Computed values

[revTPSS] Ti3TaNb2GeSi2 (Amm2): DOS near E_F (about ±0.4 eV) = 0.771 states/eV per atom
[PBEsol] Al5CdSr4 (Amm2): calculated band-gap energy = 0.0 eV
[r2SCAN-L] Pt2B (P63/mmc): DOS near E_F (about ±0.2 eV) = 0.560 states/eV per atom
[SevenNet-0 (machine-learned potential)] Co5Fe2 (R-3m): lowest optical phonon frequency at Γ (imaginary shown as negative) = 67.31 cm-1